Simulation summary

Calculations on the aqueous oxidation of the Si-Si bond of Si(SiH3)2(OH)-SiH3 (a cluster model of silicon) by H2O2 with HCl (3 further explicit waters, etchant at 1 mol/L, its parts already together, multistep oxidation) with LC-ωPBE-D3(BJ)/SMD//B3LYP-D4 (remark: this method missed its lab check; the change with temperature is unreliable) yield a per-bond log10 TST rate (rate in s⁻¹) for 1 M preassociated etchant at T = 80 °C of -8.8.